First-principles data

Within DFT-HSE06, Li on Zn's site in ZnTaO3F [P-1] (remark: further charges may be stable) is found to have a (0/-1) defect level above the top of the valence band of 1.05 eV and a (0/-1) defect level below the bottom of the conduction band of 4.92 eV.
Within DFT-HSE06, a hydrogen interstitial in B2 Mg1 O5 Sr1 [P2_1/c] is found to have a (+1/-1) defect level above the top of the valence band of 3.79 eV and a (+1/-1) defect level below the bottom of the conduction band of 2.83 eV.
Ca vacancy in Ca3Al2As4 [C2/c] (site 8f at 0.12 0.37 0.98) was studied in DFT-HSE06, where its (0/-1) defect level above the top of the valence band equals 0.01 eV, its (0/-1) defect level below the bottom of the conduction band equals 1.72 eV, its (-1/-2) defect level above the top of the valence band equals 0.06 eV and its (-1/-2) defect level below the bottom of the conduction band equals 1.67 eV.
An aluminum monovacancy in Al1 O6 Te1 Y1 [P-31c] was studied in DFT-HSE06, where its (-1/-3) defect level above the top of the valence band equals 2.30 eV and its (-1/-3) defect level below the bottom of the conduction band equals 3.34 eV.
A platinum monovacancy in Pt2 S6 Sn1 [C2/m] was studied in r2SCAN+rVV10 with HSE06 band edges, where its (+2/+1) defect level above the top of the valence band equals 0.31 eV, its (+2/+1) defect level below the bottom of the conduction band equals 1.62 eV, its (+1/0) defect level above the top of the valence band equals 0.85 eV, its (+1/0) defect level below the bottom of the conduction band equals 1.08 eV, its (0/-1) defect level above the top of the valence band equals 1.35 eV and its (0/-1) defect level below the bottom of the conduction band equals 0.58 eV.
An oxygen monovacancy in Cl1 H1 O1 Pb1 [C2/m] was studied in DFT-HSE06 (remark: further charges may be stable), where its (+2/0) defect level above the top of the valence band equals 1.74 eV and its (+2/0) defect level below the bottom of the conduction band equals 2.05 eV.
Within DFT-HSE06, interstitial oxygen in Ba2 O1 Se1 [Pmn2_1] is found to have a (0/-2) defect level above the top of the valence band of 1.46 eV and a (0/-2) defect level below the bottom of the conduction band of 1.44 eV.
Within r2SCAN+rVV10 with HSE06 band edges, a lithium-for-cadmium substitution in Cd1 Se4 Zn3 [P-4m2] is found to have a (0/-1) defect level above the top of the valence band of 0.10 eV and a (0/-1) defect level below the bottom of the conduction band of 2.01 eV.
F on Se's site in K2AgAs3Se6 [P21/c] (site 4e at 0.09 0.22 0.06) was studied in DFT-HSE06, where its (+1/-1) defect level above the top of the valence band equals 1.31 eV and its (+1/-1) defect level below the bottom of the conduction band equals 0.82 eV.
Within r2SCAN with HSE06 band edges, Nd on Ag's site in AgZnVO4 [I-4] (remark: further charges may be stable; 4f levels left out) is found to have a (+2/+1) defect level above the top of the valence band of 2.30 eV, a (+2/+1) defect level below the bottom of the conduction band of 1.46 eV, a (+1/0) defect level above the top of the valence band of 2.79 eV and a (+1/0) defect level below the bottom of the conduction band of 0.98 eV.
Within r2SCAN with HSE06 band edges, K on Ba's site in Ba2Sc2(B2O5)(BO3)2 [C2/c] (remark: further charges may be stable) is found to have a (0/-1) defect level above the top of the valence band of 1.18 eV and a (0/-1) defect level below the bottom of the conduction band of 4.14 eV.
N vacancy in Zn2GeSiN4 [P21] (site 2a at 0.44 0.87 0.39) was studied in r2SCAN with HSE06 band edges (remark: further charges may be stable), where its (+3/+1) defect level above the top of the valence band equals 0.27 eV, its (+3/+1) defect level below the bottom of the conduction band equals 3.89 eV, its (+1/0) defect level above the top of the valence band equals 2.82 eV, its (+1/0) defect level below the bottom of the conduction band equals 1.34 eV, its (0/-1) defect level above the top of the valence band equals 3.33 eV and its (0/-1) defect level below the bottom of the conduction band equals 0.83 eV.
Within r2SCAN with HSE06 band edges, Se on As's site in VRuAs [F-43m] (remark: further charges may be stable) is found to have a (+1/0) defect level above the top of the valence band of 1.16 eV and a (+1/0) defect level below the bottom of the conduction band of 0.01 eV.
Within r2SCAN+rVV10 with HSE06 band edges, interstitial Se in Mg3TeSe2 [Cc] is found to have a (+2/+1) defect level above the top of the valence band of 0.56 eV, a (+2/+1) defect level below the bottom of the conduction band of 2.68 eV, a (+1/0) defect level above the top of the valence band of 0.69 eV, a (+1/0) defect level below the bottom of the conduction band of 2.55 eV, a (0/-2) defect level above the top of the valence band of 2.60 eV and a (0/-2) defect level below the bottom of the conduction band of 0.65 eV.
Within r2SCAN with HSE06 band edges, an aluminum-for-titanium substitution in F2 O3 Sr2 Ti1 [P4/nmm] (remark: further charges may be stable) is found to have a (0/-1) defect level above the top of the valence band of 1.03 eV and a (0/-1) defect level below the bottom of the conduction band of 2.93 eV.
Within DFT-HSE06, a tungsten-for-tantalum substitution in O26 Si4 Sr3 Ta6 [P-62m] (remark: further charges may be stable) is found to have a (+1/0) defect level above the top of the valence band of 3.63 eV, a (+1/0) defect level below the bottom of the conduction band of 1.08 eV, a (0/-1) defect level above the top of the valence band of 4.30 eV and a (0/-1) defect level below the bottom of the conduction band of 0.41 eV.
Within r2SCAN with HSE06 band edges, a sulfur-on-aluminum antisite defect in Ag1 Al1 S1 Se1 [Cc] is found to have a (-2/-3) defect level above the top of the valence band of 2.33 eV and a (-2/-3) defect level below the bottom of the conduction band of 0.35 eV.
Sb on Ga's site in Ga3AlSb4 [P-43m] was studied in DFT-HSE06 (remark: further charges may be stable), where its (+2/+1) defect level above the top of the valence band equals 0.46 eV, its (+2/+1) defect level below the bottom of the conduction band equals 0.60 eV, its (+1/0) defect level above the top of the valence band equals 0.99 eV and its (+1/0) defect level below the bottom of the conduction band equals 0.08 eV.
A nitrogen-for-tellurium substitution in S1 Sb2 Te2 [R-3m] was studied in DFT-HSE06, where its (0/-1) defect level above the top of the valence band equals 0.00 eV and its (0/-1) defect level below the bottom of the conduction band equals 0.46 eV.
A lithium-for-zinc substitution in Mg3 O4 Zn1 [Pmmm] was studied in r2SCAN with HSE06 band edges (remark: further charges may be stable), where its (0/-1) defect level above the top of the valence band equals 0.79 eV and its (0/-1) defect level below the bottom of the conduction band equals 4.09 eV.
Interstitial H in c-Zr3N4 [I-43d] was studied in DFT-HSE06, where its (+1/0) defect level above the top of the valence band equals 1.56 eV and its (+1/0) defect level below the bottom of the conduction band equals 0.00 eV.
An arsenic-for-selenium substitution in Fe1 Se2 [Pa-3] was studied in r2SCAN with HSE06 band edges, where its (0/-1) defect level above the top of the valence band equals 1.48 eV and its (0/-1) defect level below the bottom of the conduction band equals 0.10 eV.
A hydrogen interstitial in C2 Cs2 O4 [P2_1/c] was studied in DD-RSH-CAM, where its (+1/-1) defect level above the top of the valence band equals 5.15 eV and its (+1/-1) defect level below the bottom of the conduction band equals 3.77 eV.
Within r2SCAN with HSE06 band edges, S vacancy in CdGa4P4S [R3m] (remark: further charges may be stable) is found to have a (+2/0) defect level above the top of the valence band of 0.14 eV, a (+2/0) defect level below the bottom of the conduction band of 2.22 eV, a (0/-1) defect level above the top of the valence band of 1.46 eV, a (0/-1) defect level below the bottom of the conduction band of 0.90 eV, a (-1/-2) defect level above the top of the valence band of 1.91 eV and a (-1/-2) defect level below the bottom of the conduction band of 0.45 eV.
A nitrogen-for-oxygen substitution in B6 Ba2 Mg1 O12 [R-3] (site 18f at 0.05 0.22 0.41) was studied in DFT-HSE06, where its (+1/0) defect level above the top of the valence band equals 0.46 eV, its (+1/0) defect level below the bottom of the conduction band equals 6.73 eV, its (0/-1) defect level above the top of the valence band equals 2.48 eV and its (0/-1) defect level below the bottom of the conduction band equals 4.72 eV.
Within DFT-HSE06, a neodymium-for-cadmium substitution in Cd4 O1 S3 [Pmn2_1] (site 4b at 0.23 0.68 0.0) (remark: 4f levels left out) is found to have a (+1/0) defect level above the top of the valence band of 1.75 eV and a (+1/0) defect level below the bottom of the conduction band of 0.02 eV.
Al on Ge's site in CaGeO3 [I41/a] (site 8d at 0 0 0.5) was studied in r2SCAN with HSE06 band edges (remark: further charges may be stable), where its (0/-1) defect level above the top of the valence band equals 1.17 eV and its (0/-1) defect level below the bottom of the conduction band equals 3.41 eV.
A lithium-for-cadmium substitution in Cd4 S2 Se1 Te1 [I-42m] was studied in DD-RSH-CAM (remark: further charges may be stable), where its (+1/-1) defect level above the top of the valence band equals 0.30 eV and its (+1/-1) defect level below the bottom of the conduction band equals 1.73 eV.
Within DFT-HSE06, a barium monovacancy in As1 Ba1 F1 Zn1 [P4/nmm] is found to have a (0/-1) defect level above the top of the valence band of 0.04 eV, a (0/-1) defect level below the bottom of the conduction band of 0.97 eV, a (-1/-2) defect level above the top of the valence band of 0.15 eV and a (-1/-2) defect level below the bottom of the conduction band of 0.86 eV.
Within r2SCAN with HSE06 band edges, a chlorine-for-oxygen substitution in brownmillerite Sr2In2O5 (site 8c at 0.14 0.08 0.44) (remark: further charges may be stable) is found to have a (+1/-1) defect level above the top of the valence band of 2.20 eV and a (+1/-1) defect level below the bottom of the conduction band of 0.10 eV.
Within DFT-HSE06, an oxygen-for-chlorine substitution in Cl6 Pt1 Rb2 [Fm-3m] is found to have a (+1/0) defect level above the top of the valence band of 0.22 eV and a (+1/0) defect level below the bottom of the conduction band of 2.93 eV.
Interstitial Cd in MgCdTe2 [Pmc21] was studied in r2SCAN+rVV10 with HSE06 band edges (remark: further charges may be stable), where its (+2/+1) defect level above the top of the valence band equals 0.95 eV, its (+2/+1) defect level below the bottom of the conduction band equals 1.46 eV, its (+1/0) defect level above the top of the valence band equals 1.39 eV and its (+1/0) defect level below the bottom of the conduction band equals 1.03 eV.